Calculated properties

When ThPtHg [P-6m2] is calculated with r²SCAN+rVV10, the formation energy is -0.8 eV/atom.

We ran r²SCAN+rVV10 on AlGe8As(11-26) surface [R3m] and found that its E_surf is 1.2 J/m^2.

When Cu4In2Sn [Cmcm] is calculated with r2SCAN, the K0 is 98 GPa.

We ran r2SCAN on CrRh3O6 [Pc] and found that its maximum local magnetic moment is 2.35 μ_B, its magnetic polarization J is 0.00 T and its magnetic energy difference ΔE = E_other − EFM (lowest-energy other order) is -5 meV per magnetic atom.

We ran HSE06, with r²SCAN's spin-orbit correction on strontium monoaluminate [C2] and found that its calculated absorber energy bandgap (Eg) in the photodiode is 5.90 eV.

We ran r2SCAN on W15O37N3 [C2/m] and found that its K0 is 235 GPa.

We ran PBEsol on PaAuSn [P63/mmc] and found that its K0 is 118 GPa.

We ran r2SCAN on ilmenite-type lithium metaniobate and found that its K0 is 91 GPa. In experiments on LiNbO3 (R3c), the bulk modulus is 112 GPa.

When CuCr2P2N5 [Cmc21] is calculated with r²SCAN+rVV10, the net magnetic moment μ is 0.0 μB per atom.

When lutetium tritelluride [Cmcm] is calculated with rev-vdW-DF2, the average volume per atom is 29 Å^3/atom.

When MoTc6Ni [P-6m2] is calculated with PBEsol, the net magnetic moment μ is 0.0 μB per atom.

We ran HSE06 on ScNbO4 [P21/c] (wavelength: 193) and found that its HSE06 refractive index at 193 nm is 2.26 and its Δn at 193 nm (HSE06 bands) is 0.320.

We ran r2SCAN on AgFe2Se3 [Pnma] and found that its average volume per atom is 24 Å^3/atom.

When CdI2-type zirconium(IV) selenide is calculated with a model fitted to full electron-phonon transport (PBEsol, on bands fitted to HSE06's), the (S²σ)_max for electrons is 12 μW/(cm K²).

When CsRb8AuO(010) surface [Cmcm] is calculated with r2SCAN, the work function Φ is 2.0 eV.

When the (11-20) surface of Ag2PdO3 [R32] is calculated with r2SCAN (remark: may be polar), the E_surf is 0.8 J/m^2.

We ran r2SCAN on Bi4Fe3CrO12 [P1] and found that its K0 is 87 GPa.

We ran r2SCAN on BaSrSi4 [P-3m1] and found that its K0 is 57 GPa.

When InAsSe [Pnma] is calculated with strained cells' levels (r²SCAN, without spin-orbit coupling), the electron DP constant is 3.1 eV.

We ran r²SCAN+rVV10 on LiGa6Si [Cmc21] and found that its net magnetic moment μ is 0.0 μB per atom.

When PdTe3 [Im-3m] is calculated with r²SCAN+rVV10, the net magnetic moment μ is 0.0 μB per atom.

We ran HSE06 with spin-orbit coupling on beta-stannous sulfide [Cmcm] and found that its HSE06 spin splitting at the conduction band minimum is 0.000 meV, its bandgap calculated using HSE06 with SOC is 0.31 eV, its HSE06 spin splitting at the valence band maximum is 0.000 meV, its linear-in-k spin-splitting parameter of the valence band edge from HSE06 is 0.00 eV Å, its linear-in-k spin-splitting parameter of the conduction band edge from HSE06 is 0.00 eV Å and its direct–fundamental bandgap difference ΔEg in HSE06 with SOC is 0.72 eV. Experimentally, SnS (orthorhombic, Pnma) has a band gap of 1.1 eV (approximate).

When Fe3Ni [P4/mmm] is calculated with r2SCAN, the calculated band-gap energy is 0.0 eV.

When moly disilicide [P6222] is calculated with r2SCAN, the crystal density is 6.32 g/cm³ and the cohesive energy is 5.44 eV/atom. As measured, MoSi2 (tetragonal, I4/mmm) has a density of 6.24 g/cm³ (theoretical density).

When CaAg6 [I4/mmm] is calculated with PBEsol, the electron-phonon resistivity at 300 K is 6 μΩ-cm.

When delafossite silver indium oxide [R-3m] is calculated with PBEsol, with the gap widened to HSE06's, the optical dielectric constant ε∞ with the gap opened to match HSE06 is 4.9 and the static relative permittivity εr with the bandgap opened to match HSE06 is 8.4.

We ran r²SCAN+U on 2H-copper aluminum dioxide (temperature: 300) and found that its r²SCAN+U Boltzmann transport lattice thermal conductivity κ_lat along [001] at 300 K is 77.77 W/(m K). Experimentally, CuAlO2 (delafossite, R-3m) has a thermal conductivity of 3.5 W/(m K) (298 K, bulk material).

We ran perturbation theory (r²SCAN) on In3S2 [C2/m] (temperature: 900, bands: hse06, carriers: holes, doping: 19) and found that its ε∞ used in AMSET is 9.2.

When K2WMo2ReO12 [P4/mmm] is calculated with r2SCAN, the crystal density is 6.01 g/cm³, the E_compound − E_competing phases is 47 meV atom⁻¹, the cohesive energy is 5.59 eV/atom and the DOS at EF is 0.13 per eV per atom.

When thallium metaniobate [R3m] is calculated with r²SCAN+rVV10, the net magnetic moment μ is 0.0 μB per atom.

When Ga2Al3 [R-3m] is calculated with revTPSS, the formation energy is 0.0 eV/atom.

We ran r2SCAN on HfZrCu(20-1) surface [C2/m] and found that its E_surf is 1.8 J/m^2.